Calculated properties

r2SCAN + SOC predicts that rhombohedral Ag3BO3 (R-3c, No. 167) (remark: The undoped crystal's own electrons and holes change the coefficient by 10 μV/K or more up to 10¹⁸ per cm³ at 900 K, and the second set's often at heavier doping and lower temperature too. Those values hang on the gap, and on giving electrons and holes the same relaxation time. r2SCAN usually makes a gap too narrow. HSE06 gives these bands a gap of 2.20 eV) has an undoped electrical conductivity over relaxation time at 900 K of 0.0096 ×10¹⁸ per Ω m s.
r2SCAN predicts that tetragonal Co2DySi2 (I4/mmm, No. 139) (remark: without LO-TO splitting) has a top zone-centre optical mode of 416 cm-1.
r2SCAN predicts that monoclinic O6PtSr2Ti (P21/c, No. 14) (at 300 K) has a wavenumber below which vibrational modes carry 50% of the heat current of 72 cm-1 and a wavenumber below which vibrational modes carry 90% of the heat current of 244 cm-1.
r2SCAN+U gives tetragonal HfNiO6Pt (P42nm, No. 102) a ⟨ωph⟩ of 359 cm-1, a first-moment Debye temperature of 690 K, a largest gap in the vibrational density of states (VDOS) of 69 cm-1, a zero-point energy correction of 66.9 meV atom⁻¹ and a specific isochoric heat capacity cv at T = 298 K of 0.323 J g⁻¹ K⁻¹.